* hexagonal Y$_3$Sc$_3$CuTe$_2$ (space group P-62m): r2SCAN ε$_2$ at 3 eV excluding the intraband (Drude) term 9.9, ε$_2$ at 5 eV excluding the intraband (Drude) term 6.1
* orthorhombic BaRhSi$_2$ (space group Cmcm): r2SCAN ε$_2$ at 3 eV excluding the intraband (Drude) term 9.1, ε$_2$ at 5 eV excluding the intraband (Drude) term 6.9